Zr5Ni4Al(201) surface (P4/m), non-spin-polarized; r²SCAN; work function: 3.8 eV
VSi2O6 (C2/c); r2SCAN+U (remark: the magnetic order is undecided); largest atomic moment: 0.79 μB; magnetisation: 0.11 T; lead of parallel spins over the best other order: 0.0 meV per magnetic atom
Cu2SiSe3 (Cc); strained cells' stresses (r2SCAN+rVV10); longitudinal modulus, as AMSET was given it: 118 GPa
Ta2Nb2C3 (R-3m); r²SCAN; density: 11.17 g/cm³; cohesive energy: 8.06 eV/atom; states at Fermi level: 0.23 per eV per atom
GdWO4Br (gadolinium bromotungstate) (P-1); r2SCAN+U; density: 6.28 g/cm³; energy above competing phases: -13 meV/atom
La2Pd6H (Fm-3m); r²SCAN; bulk modulus: 123 GPa
LuPt5 (Cmmm); r²SCAN; energy of formation: -0.7 eV per atom
Zn4Ge2O7(O3) (Imm2); r²SCAN; volume: 14 Å³ per atom
pyrochlore dysprosium stannate; r²SCAN; volume: 13 Å³ per atom
NdCu4Be (P-6m2); r²SCAN; volume: 15 Å³ per atom
Sc5Ga3(001) surface (C2/m); r²SCAN; surface energy: 1.3 J/m²
La4Cu3MoO12 (P2_1/m); r2SCAN+U; calculated least direct gap: 1.54 eV
Tb2CF2 (P-3m1); r2SCAN+D4; density: 8.26 g/cm³; energy above competing phases: -97 meV/atom
AsSe2 (C2); DD-RSH-CAM with spin-orbit coupling; calculated band gap: 2.2 eV
Sc4Ag3Ga (P4/mmm); GGA-PBEsol; energy of formation: -0.4 eV per atom
In2AlN3 (Cmc2_1); GGA-PBEsol; density: 6.10 g/cm³; energy above competing phases: 14 meV/atom